When substitutional Si on the Al site at the Σ3 (112)[1-10] symmetric tilt grain boundary of CsCl-type RhAl (substituting on the most open Al site, one solute atom per 0.87 nm²) is calculated with r2SCAN (remark: not checked against measurements), the bulk-to-segregation-site energy difference for the solute, substitutional in bulk RhAl as reference (negative = exothermic segregation) is -0.19 eV.